elemental tin (Sn) (P6₃/mmc) was studied in r²SCAN (remark: doubtful), where its N(E) within ~0.4 eV of EF equals 0.559 states/eV per atom.